Calculated properties

compound & symmetry & case & method & remark & result \\
\hline
oxidation of the silicon–hydrogen bond of SiH(OH)₂-H with H₂O₂ in aqueous medium & - & one-step oxidation, [etchant] = 1 M, 3 extra explicit H2O & ωB97M-V/C-PCM//B3LYP-D4 & this method missed its lab check; the change with temperature is unreliable & log10 of the reaction rate per bond in 1/s from the Eyring equation at 80 °C with 1 M etchant -7.3 \\
amorphous In-Ga-Zn oxide (In:Ga:Zn = 2:1:1) & - & O atom (bonded to 2 In and 2 Ga; 3.17 Å from the defect) at an O vacancy (charge +2; the missing O was bonded to 2 In, 1 Ga and 1 Zn; nearest metals In at 2.1 Å, Ga at 2.4 Å, In at 2.7 Å, Zn at 2.7 Å and In at 3.5 Å) & LAK on r²SCAN geometries & such values missed their lab check; a learned potential made the glass & ¹⁷O quadrupole coupling constant (C_Q) 2.58 MHz \\
ZrN & Fm3̄m & (110)[11̄0] shear at a constant hydrostatic pressure of 8 GPa, other stress components relaxed, stress and strain relative to the hydrostatic state & DFT-PBEsol & not checked against measurements; in r2SCAN an instability sets in before the peak & theoretical shear strength at the first true-stress peak 33.3 GPa; γ_eng at τ_peak 21 % \\
CH₃O adsorbed on Co/Si-terminated CoSi₂(110) & - & slab cell with a surface area of 1.21 nm² & r²SCAN+rVV10//rev-vdW-DF2 & not checked against measurements; the surface itself rearranges; at best metastable in rev-vdW-DF2; lies above a mixture of thinner and denser layers in rev-vdW-DF2; may be far too high, as forms that rebuild the surface were set aside & E_f/adsorbate (mean) at 12.4 per nm², gas references CH₄, H₂O and H₂ 0.94 eV \\
second intermediate in Ga–Sb bond cleavage of GaCl₂(H₂O)-SbH₂ (GaSb cluster model) by HF in water & - & 3 further explicit waters, etchant at 1 mol/L, a path on which the metal first binds the new group; at this point: with the bond whole and a new group other than water on the metal & B3LYP-D4/C-PCM & - & r(Ga–Sb_leaving) 3.265 Å; angle between the newly formed bond and the leaving-group bond 81 degrees \\
alpha-Al₂O₃ & - & calcium–nitrogen complex (Ca_Al–N_O), charge +1, spin 1/2, about C1 symmetry, nucleus: Al with 4 O at 1.75 to 2.13 Å and 1 N at 1.88 Å, 1.88 Å from the atom with the most spin & r²SCAN on HSE06 geometries & this charge is never the stable one; the isotropic part lacks core polarization & a_iso(²⁷Al) -4.51 MHz; b(²⁷Al) = (A∥ − A_iso)/2 2.11 MHz \\
first transition state of Si-O bond breaking in the aqueous etching of SiO₂ by H₃PO₄ (modeled with the Si(OSiH₃)F₂-OSiH₃ cluster) & - & 2 further explicit waters, etchant at 1 mol/L, associative path; at this point: Si-O forms & ωB97M-V/SMD//B3LYP-D4 & - & Si(central)–O(leaving) Wiberg index 0.74; IAO atomic charge at the Si centre 2.00 e; q_IAO(leaving O) -1.02 e; Wiberg index for the partially formed Si-O bond 0.25 \\
low-density amorphous InGaZnO₄ (5.53 g/cm³) & - & O atom (neighbours Ga at 1.86 Å (which has 4 O), Zn at 1.91 Å (4 O), In at 2.10 Å (5 O)), pristine, quenched model 8, 1 eV broadening, energies calibrated against the measured ZnO peak & r²SCAN with a full core hole & not checked against measurements; a learned potential made the glass & cross section at the 1st of 3 maxima in the O K-edge NEXAFS spectrum 1.07 Mb; oxygen K-edge photoabsorption cross section at peak 2 of 3 0.94 Mb; O K-edge NEXAFS cross section at the 3rd of 3 maxima 0.37 Mb \\
Zn_n (n = 6) on O-precovered W(110) (½ ML O in threefold hollows, 2×1 periodicity) & - & unreacted with the surface & r²SCAN+rVV10 & this method missed its lab check; a larger cell may hold a lower, longer shape; the flat form isn't level & heaped or upright minus flat-lying energy difference 0.21 eV \\
formation of H₂SO₄ and SiF₂(OH)(OCH₂SiH₃) from S(O)₂(OH)(OOH) and SiF₂(OH)(CH₂SiH₃) in aqueous solution & - & 1 molar in pure water, molecules treated as undissociated, explicit solvent omitted & r²SCAN-D4/SMD//B3LYP-D4 & checked against only a few measurements & ΔrG(25 °C) -307.6 kJ/mol \\
SnF₄ (001) & - & reaction Sn(Me2amd)2* + F* + H(Me2amd)(g) → Sn(Me2amd)3* + HF(g) (Me2amd = N,N'-dimethylacetamidinate) at a top Sn atom (originally bonded to 6 F), 1.65 nm² slab cell & rev-vdW-DF2//r²SCAN+rVV10 & not checked against measurements; a state may be metastable & ligand uptake energy (negative = exothermic) 0.25 eV \\
amorphous indium-gallium oxide (3:1 In:Ga) & - & O atom (neighbours Ga at 1.85 Å (which has 4 O), Ga at 1.88 Å (5 O), In at 2.30 Å (6 O), In at 2.44 Å (6 O)), pristine, quenched model 8, 1 eV broadening, energies calibrated against the measured ZnO peak & LAK with a full core hole on r²SCAN geometries & such values missed their lab check; a learned potential made the glass & O K-edge XANES onset energy at σ = 0.25 Mb 532.62 eV; E_centroid (O K-edge XAS, 528–548 eV) 538.92 eV; energy of the 1st of 4 peaks in the oxygen K-edge X-ray absorption spectrum 534.2 eV; O K-edge absorption peak energy (2nd of 4 peaks) 538.2 eV; energy of the 3rd of 4 absorption maxima at the oxygen K edge 540.5 eV; O K-edge XAS peak position (4th of 4 peaks) 545.9 eV \\
bare RuAl(110) & - & ordered monolayer of the alkyne C8H6 (R-C≡CH → RCC* + ½ H2, R = phenyl) & rev-vdW-DF2 & not checked against measurements; r2SCAN+rVV10's magnetism here may be an artefact; a small difference, which magnifies errors & reaction energy per additional molecule as coverage goes from 3.19 to 3.99 nm⁻² (negative if favourable) -2.9 eV \\
an extra Bi atom in amorphous TiB2 & - & relaxed from the largest voids, mean over sites & DFT-r2SCAN & a learned potential made the glass & QTAIM charge of Bi at the equilibrium position 0.11 e; atomic volume of Bi at its relaxed site from Bader analysis 21.7 Å3; local magnetic moment of Bi in the relaxed position 0 Bohr magnetons; separation of the bismuth atom from its closest neighbor in the relaxed state 2.35 Å \\
initially clean Al(110) surface with O at a coverage of 13.3 × 10¹⁴ cm⁻² & - & recoil ejection of O from the surface, outermost O atom with 2 O-Al bonds to the surface, recoil along the outward surface normal, 0.90 nm² cell, 0 K & DFT-r2SCAN & - & mean O-Al bond length between it and the substrate before the kick 1.70 Å; Bader charge on the kicked O atom before the kick -1.62 e; average Bader charge on the bonded Al neighbours prior to recoil 2.47 e \\
surface reaction CH₃OH* → CH₂OH* + H* over Ru(0001) at a Me-amd coverage of 3.1 per nm² & - & 1.59 nm² cell, Me-amd: N,N'-dimethylacetamidinate & harmonic transition-state theory on r²SCAN+rVV10//rev-vdW-DF2 & the same calculation in rev-vdW-DF2 missed its lab check on clean surfaces' barriers & log₁₀ of the forward rate constant kf (s⁻¹) at 200 °C 5.2; log₁₀ of the forward rate constant kf (s⁻¹) at 300 °C 6.1; log₁₀ of the forward rate constant kf (s⁻¹) at 400 °C 6.7; log10 of the reverse rate coefficient in s⁻¹ per surface site at 300 °C, for unit coverages of the reacting species 3.2; log10(reaction probability per collision from the gas) at 300 °C, site blocking by the layer ignored -6.4 \\
first intermediate in the aqueous cleavage of the Si-N bond of Si(NHSiH3)(OH)2-NHSiH3 (a cluster model of silicon nitride) by HO2⁻ (keeping its O-O bond) & - & 3 further explicit waters, etchant at 1 mol/L, associative path; at this point: adduct & ωB97M-V/SMD//B3LYP-D4 & - & Si(central)–N(leaving) Wiberg index 0.70; IAO atomic charge at the Si centre 1.77 e; q_IAO(leaving N) -1.17 e \\
C on Ga's site with added H near the interface of Al2O3 on cation-terminated In0.5Ga0.5As(001) & - & 2.9 Å below interface 1 on the In₀.₅Ga₀.₅As side, top Al₂O₃/cation-terminated In₀.₅Ga₀.₅As(001) interface & DFT-HSE06 & one site in one model; includes a wider rearrangement of the stack; the defect moves or rebonds away from this site; this method missed its lab check & +2/0 CTL relative to the In₀.₅Ga₀.₅As VBM 0.14 eV \\
thermal ALD cycle Co(CO)₃(NO) → purge → AlI₃ → purge → H₂ → purge for CoAl on the Al/Co-terminated (110) surface of CoAl & - & doses: 10 Pa for 2 s then 100 Pa for 10 s then 100 Pa for 10 s, with 5 s purges & a mean-field microkinetic model on rev-vdW-DF2 (worse than guessing on published processes) & this model missed its lab check; growth from the precursor alone may be false; the model has no sink for the precursor's carbon, so any that stays limits growth; saturation is unsure, as dense layers rebuild the surface; by-products leave only because the model's crowding weakens their binding; self-limited growth, off the film's composition, with solid AlN favoured & net Al gain per ALD cycle at a substrate temperature of 200 °C 0.014 atoms/nm² \\
amorphous gallium-zinc oxide (5:1 Ga:Zn) & - & O atom (bonded to 2 Ga and 1 Zn; 3.37 Å from the defect) at interstitial H (charge -1; as a hydroxyl; nearest metals Ga at 2.4 Å, Ga at 2.5 Å, Zn at 2.8 Å, Ga at 2.9 Å and Ga at 3.0 Å) & LAK on r²SCAN geometries & such values missed their lab check; a learned potential made the glass; metals trap two of the electrons; includes a lasting rearrangement of the glass & ¹⁷O quadrupole coupling constant (C_Q) 5.53 MHz \\
gas-phase abstraction pathway from SiH(CH₃)₃ + CF₃ to SiH(CH₂)(CH₃)₂ + CHF₃ & - & - & transition-state theory with Eckart tunneling on ωB97M-V//ωB97X-D3(BJ) & - & log10 of the fraction of collisions leading to reaction at 100 °C (high-pressure limit) -8.3; log10 of the fraction of collisions leading to reaction at 200 °C (high-pressure limit) -7.7; log10 of the fraction of collisions leading to reaction at 300 °C (high-pressure limit) -7.2; log10 of the fraction of collisions leading to reaction at 400 °C (high-pressure limit) -6.8 \\
cubic BAs & F-43m & C on As's site next to interstitial H, charge 0, C3v symmetry & PBEsol at r²SCAN's lattice & - & H–C bond length at the defect (64-site supercell, single k-point) 1.246 Å \\
reaction AlH3(N(CH3)3)* → AlH3* + N(CH3)3* on Al/Cu-terminated η2-CuAl(001) (axes b < c < a) & - & - & harmonic transition-state theory on RPBE//rev-vdW-DF2 & the saddle has no imaginary mode on a rigid slab & log₁₀ of the forward rate constant kf (s⁻¹) at 200 °C 0.6; log₁₀ of the forward rate constant kf (s⁻¹) at 300 °C 2.9; log₁₀ of the forward rate constant kf (s⁻¹) at 400 °C 4.5; log10 of the reverse rate coefficient in s⁻¹ per surface site at 300 °C, for unit coverages of the reacting species 3.9; log10 of the fraction of gas-phase collisions with the surface that lead to reaction at 300 °C -4.5 \\
the aqueous cleavage of the Si-Br bond of SiH2(SiH3)-Br (a cluster model of silicon after a halogen's etch) by F⁻ & - & 3 further explicit waters, etchant at 1 mol/L, associative path & DLPNO-CCSD(T)/CBS//B3LYP-D4 plus ωB97M-V/SMD solvation & this method missed its lab check; no saddle was found, so a constrained structure stands in for it & Gibbs free energy change ΔG on going from the separated reactants to the second TS (Si–Br scission) at 25 °C -29.2 kJ/mol \\